Calculated properties

Th-Ni-Al compound ThNi3Al2 [Cmmm, No. 65], (100) surface plane, spin polarization neglected by r²SCAN+rVV10 => vacuum work function 3.9 eV
ScOI [C2/m, No. 12] by r²SCAN+D4 => V/N 23 Å3/atom
Si: the Si(001) surface with 4 O added, structure c4e40f by PBEsol => ΔE vs. initial structure -1.84 eV
quartz (SiO2) [P3_221, No. 154] by DD-r²SCANH => bandgap difference (lowest direct − fundamental, DD-r2SCANH) 0.31 eV
strontium palladium arsenide Sr3Pd2As2 [Immm, No. 71], (001) surface plane by learned potential, on a structure that it relaxed and DFT didn't => E_ads(H) from an ML potential on its own relaxed geometry without DFT relaxation -0.45 eV, E_ads(O) from an ML potential on its own relaxed geometry without DFT relaxation -0.56 eV, E_ads of CO (MLIP energy and geometry, no DFT relaxation) -0.94 eV
Al3BC [P6_3/mmc, No. 194] by r²SCAN+rVV10 => V/N 12 Å3/atom
vacancy-ordered double perovskite K2PdCl6 by r²SCAN+rVV10 => computed band gap 1.2 eV
strontium beryllium bromide Sr2BeBr6 [C2, No. 5] by r²SCAN+rVV10 => volumetric mass density 4.05 g/cm3, energy relative to competing phases 48 meV per atom, cohesive energy 3.80 eV per atom